Simulation summary

When Cu2HgSiTe2Se2(111) surface (No. 42) (top layer a half-occupied layer of Hg, then Te, from the bulk band edges) is calculated with r2SCAN+rVV10, the ionization energy is 4.5 eV.
When K2NiF4-type La2NiO4(101) surface (top layer NiO, then O, from the bulk band edges) is calculated with HSE06, the ionization energy is 5.0 eV.
We ran r2SCAN on LaAgZnAs2(10-12) surface (No. 156) (top layer As, then Ag, from the bulk band edges) and found that its ionization energy is 4.0 eV.
When CaCd2P2(10-11) surface (No. 164) (top layer Cd, then P, from the bulk band edges) is calculated with r2SCAN, the ionization energy is 4.1 eV.
When CdSb2(100) surface (No. 33) (top layer CdSb, then 2 Sb, from the bulk band edges) is calculated with HSE06, the ionization energy is 4.7 eV.
When γ-bismuth tin oxide(100) surface (top layer a half-occupied layer of Bi2Sn2, then O, from the bulk band edges) is calculated with r2SCAN, the ionization energy is 5.5 eV.
We ran HSE06 on the (010) surface of RbLi6(BO3)2F (Pnma) (ending in Li over O, from the bulk band edges) and found that its ionization energy is 6.1 eV.
We ran r2SCAN on the (311) surface of VIrGe (F-43m) (ending in V over Ge, from the bulk band edges) and found that its ionization energy is 4.7 eV.
When CdIn4As4S(01-120) surface (No. 160) (top layer CdIn4As4S, then CdIn4As4S, from the bulk band edges) is calculated with HSE06, the ionization energy is 5.2 eV.
When ordered Mg0.5Cd0.5SnP2(110) surface (No. 82) (top layer MgSnP2, then CdSnP2, from the bulk band edges) is calculated with HSE06, the ionization energy is 5.7 eV.
We ran HSE06 on Sr2MgRhO6(101) surface (No. 87) (top layer a half-occupied layer of Mg, then O, from the bulk band edges) and found that its ionization energy is 5.0 eV.
When Mg7NiO8(100) surface (No. 123) (top layer Mg3NiO4, then Mg4O4, from the bulk band edges) is calculated with HSE06, the ionization energy is 5.8 eV.
We ran r2SCAN+rVV10 on Ag3TaTe4(111) surface (No. 215) (top layer 3 Ag, then 4 Te, from the bulk band edges) and found that its ionization energy is 5.8 eV.
We ran r2SCAN+rVV10 on orthorhombic caesium lead bromide(100) surface (top layer Br, then Cs, from the bulk band edges) and found that its ionization energy is 6.3 eV. In experiments on CsPbBr3 (Pnma), the ionisation energy is 5.91 eV (film, UPS).
When ordered ZnTe0.5S0.5(11-3) surface (No. 8) (top layer Zn2TeS, then Zn2TeS, from the bulk band edges) is calculated with r2SCAN, the ionization energy is 5.4 eV.
We ran HSE06 on delafossite silver indium oxide(01-12) surface (No. 166) (top layer O, then AgIn, from the bulk band edges) and found that its ionization energy is 6.2 eV.
We ran r2SCAN on the (011) surface of LiYW2O8 (P2/c) (ending in O over half a plane of Li2O2 and W, from the bulk band edges) and found that its ionization energy is 8.0 eV.
When Cs3AlGe2O7(061) surface (No. 15) (top layer a half-occupied layer of O, then AlO (out of CsAlGe2O2), Cs, CsGe2O (out of CsAlGe2O2), a half-occupied layer of O and CsO, from the bulk band edges) is calculated with HSE06, the ionization energy is 6.4 eV.
When K3Co2F7(311) surface (No. 5) (top layer KF, then Co and 2 F, from the bulk band edges) is calculated with r2SCAN+U, the ionization energy is 5.8 eV.
We ran HSE06 on ordered Hg0.25Zn0.75Te(010) surface (No. 31) (top layer HgZnTe, then Te, from the bulk band edges) and found that its ionization energy is 5.5 eV.
We ran HSE06 on cupric fluoborate(110) surface (No. 12) (top layer F, then F and B, from the bulk band edges) and found that its ionization energy is 11.1 eV.
We ran r2SCAN+rVV10 on SrLaBi2S6(001) surface (No. 14) (top layer Bi (out of BiS), then S, S (out of BiS) and Sr, from the bulk band edges) and found that its ionization energy is 4.2 eV.
We ran r2SCAN on Bi6WO12(14-50) surface (No. 148) (top layer 2 Bi (out of Bi6WO4), then 2 O, 2 O, Bi4WO4 (out of Bi6WO4) and 2 O, from the bulk band edges) and found that its ionization energy is 4.8 eV.
When Ba5Er2Al2ZrO13(0001) surface (No. 194) (top layer a half-occupied layer of BaO, then Al, from the bulk band edges) is calculated with HSE06 (remark: 4f levels left out), the ionization energy is 5.2 eV.